Computed values

At the r²SCAN level, RuZn (space group P4/nmm) shows an interband ε2 (0.5 eV) of 21, an interband ε2 (0.75 eV) of 16, an interband ε2 (1 eV) of 15, an interband ε2 (1.25 eV) of 34, an interband ε2 (1.5 eV) of 33 and an interband ε2 (2 eV) of 52.
According to r²SCAN+rVV10, LaIn2Bi3 (space group Cmmm) has an interband ε2 (3 eV) of 15 and an interband ε2 (5 eV) of 4.7.
At the r²SCAN level, La2Rh3Ir3B4 (space group P2/m) shows an interband ε2 (0.5 eV) of 26, an interband ε2 (0.75 eV) of 25, an interband ε2 (1 eV) of 22, an interband ε2 (1.25 eV) of 21, an interband ε2 (1.5 eV) of 25 and an interband ε2 (2 eV) of 19.
According to r²SCAN, DyRu2Si2 (space group I4/mmm) has an interband ε2 (0.5 eV) of 38, an interband ε2 (0.75 eV) of 31, an interband ε2 (1 eV) of 19, an interband ε2 (1.25 eV) of 15, an interband ε2 (1.5 eV) of 9.5 and an interband ε2 (2 eV) of 15.
At the r²SCAN level, Ti2Ni2GeSb (space group I-42d) shows an interband ε2 (0.5 eV) of 4.4, an interband ε2 (0.75 eV) of 3.2, an interband ε2 (1 eV) of 1.7, an interband ε2 (1.25 eV) of 2.0, an interband ε2 (1.5 eV) of 4.0 and an interband ε2 (2 eV) of 18.
At the r²SCAN level, SrMg3Sn2 (space group C2/m) shows an interband ε2 (0.5 eV) of 18, an interband ε2 (0.75 eV) of 18, an interband ε2 (1 eV) of 16, an interband ε2 (1.25 eV) of 18, an interband ε2 (1.5 eV) of 22 and an interband ε2 (2 eV) of 28.
According to r²SCAN, Zr2InSb3 (space group P-4m2) has an interband ε2 (0.5 eV) of 33, an interband ε2 (0.75 eV) of 25, an interband ε2 (1 eV) of 19, an interband ε2 (1.25 eV) of 14, an interband ε2 (1.5 eV) of 13 and an interband ε2 (2 eV) of 14.
According to r²SCAN, Ti2MnAl (space group P4/mmm) has an interband ε2 (3 eV) of 27 and an interband ε2 (5 eV) of 6.7.